Zr12AgZn3 [P4/mmm] was studied in DFT (r2SCAN), where its plasma energy ħω_p equals 2.86 eV, its rms electron group velocity at EF equals 2.98 ×10⁵ m/s, its resistivity–mean free path product (ρλ) equals 19.8 ×10⁻¹⁶ Ω m², its ωp,min equals 2.50 eV, its largest intraband plasma frequency equals 3.03 eV and its resistivity scaling figure of merit ρλ for the best axis equals 17.9 ×10⁻¹⁶ Ω m².

monoclinic As4 Ni2 Sr3 [C2/m] was studied in DFT (r2SCAN), where its plasma energy ħω_p equals 1.94 eV, its rms electron group velocity at EF equals 2.72 ×10⁵ m/s, its resistivity–mean free path product (ρλ) equals 40.7 ×10⁻¹⁶ Ω m², its ωp,min equals 1.22 eV, its largest intraband plasma frequency equals 2.46 eV and its resistivity scaling figure of merit ρλ for the best axis equals 29.2 ×10⁻¹⁶ Ω m².

trigonal Al1 In1 Ni4 Zr2 [P-3m1] was studied in DFT (r2SCAN), where its plasma energy ħω_p equals 4.35 eV, its rms electron group velocity at EF equals 4.12 ×10⁵ m/s, its resistivity–mean free path product (ρλ) equals 11.2 ×10⁻¹⁶ Ω m², its ωp,min equals 3.87 eV, its largest intraband plasma frequency equals 4.57 eV and its resistivity scaling figure of merit ρλ for the best axis equals 10.2 ×10⁻¹⁶ Ω m².

monoclinic Ga6 In2 Zn1 [P2/m] was studied in DFT (r2SCAN), where its plasma energy ħω_p equals 8.00 eV, its rms electron group velocity at EF equals 11.5 ×10⁵ m/s, its resistivity–mean free path product (ρλ) equals 9.50 ×10⁻¹⁶ Ω m², its ωp,min equals 7.66 eV, its largest intraband plasma frequency equals 8.31 eV and its resistivity scaling figure of merit ρλ for the best axis equals 9.00 ×10⁻¹⁶ Ω m².

Within DFT (r2SCAN), monoclinic Au2 Hf3 Zn4 [C2/m] is found to have a plasma energy ħω_p of 4.32 eV, an rms electron group velocity at EF of 4.34 ×10⁵ m/s, a resistivity–mean free path product (ρλ) of 12.4 ×10⁻¹⁶ Ω m², an ωp,min of 3.36 eV, a largest intraband plasma frequency of 5.58 eV and a resistivity scaling figure of merit ρλ for the best axis of 7.49 ×10⁻¹⁶ Ω m².

tetragonal Ca1 N1 Ni1 P1 [P4/nmm] was studied in DFT (r2SCAN), where its plasma energy ħω_p equals 3.60 eV, its rms electron group velocity at EF equals 4.23 ×10⁵ m/s, its resistivity–mean free path product (ρλ) equals 16.4 ×10⁻¹⁶ Ω m², its ωp,min equals 1.72 eV, its largest intraband plasma frequency equals 4.24 eV and its resistivity scaling figure of merit ρλ for the best axis equals 12.0 ×10⁻¹⁶ Ω m².

triclinic Ni1 Pt1 [P1] was studied in DFT (r2SCAN), where its plasma energy ħω_p equals 4.31 eV, its rms electron group velocity at EF equals 3.38 ×10⁵ m/s, its resistivity–mean free path product (ρλ) equals 11.6 ×10⁻¹⁶ Ω m², its ωp,min equals 4.02 eV, its largest intraband plasma frequency equals 4.49 eV and its resistivity scaling figure of merit ρλ for the best axis equals 10.9 ×10⁻¹⁶ Ω m².

monoclinic Ge4 Pt1 Rh1 [C2/c] was studied in DFT (r2SCAN), where its plasma energy ħω_p equals 3.76 eV, its rms electron group velocity at EF equals 5.49 ×10⁵ m/s, its resistivity–mean free path product (ρλ) equals 19.9 ×10⁻¹⁶ Ω m², its ωp,min equals 3.48 eV, its largest intraband plasma frequency equals 3.97 eV and its resistivity scaling figure of merit ρλ for the best axis equals 17.4 ×10⁻¹⁶ Ω m².

CrGe [Amm2] was studied in DFT (r2SCAN), where its plasma energy ħω_p equals 1.85 eV, its rms electron group velocity at EF equals 1.89 ×10⁵ m/s, its resistivity–mean free path product (ρλ) equals 33.8 ×10⁻¹⁶ Ω m², its ωp,min equals 1.31 eV, its largest intraband plasma frequency equals 2.12 eV and its resistivity scaling figure of merit ρλ for the best axis equals 27.3 ×10⁻¹⁶ Ω m².

Within DFT (r2SCAN), tetragonal As1 La1 O1 Ru1 [P4/nmm] is found to have a plasma energy ħω_p of 2.54 eV, an rms electron group velocity at EF of 4.54 ×10⁵ m/s, a resistivity–mean free path product (ρλ) of 37.1 ×10⁻¹⁶ Ω m², an ωp,min of 0.27 eV, a largest intraband plasma frequency of 3.10 eV and a resistivity scaling figure of merit ρλ for the best axis of 24.8 ×10⁻¹⁶ Ω m².

Within DFT (r2SCAN), orthorhombic ordered W0.5Mo0.5B [Amm2] is found to have a plasma energy ħω_p of 7.06 eV, an rms electron group velocity at EF of 7.00 ×10⁵ m/s, a resistivity–mean free path product (ρλ) of 7.34 ×10⁻¹⁶ Ω m², an ωp,min of 6.27 eV, a largest intraband plasma frequency of 7.82 eV and a resistivity scaling figure of merit ρλ for the best axis of 5.75 ×10⁻¹⁶ Ω m².

In14GaBi [P4/mmm] was studied in DFT (r2SCAN), where its plasma energy ħω_p equals 7.32 eV, its rms electron group velocity at EF equals 11.0 ×10⁵ m/s, its resistivity–mean free path product (ρλ) equals 10.8 ×10⁻¹⁶ Ω m², its ωp,min equals 7.16 eV, its largest intraband plasma frequency equals 7.40 eV and its resistivity scaling figure of merit ρλ for the best axis equals 10.5 ×10⁻¹⁶ Ω m².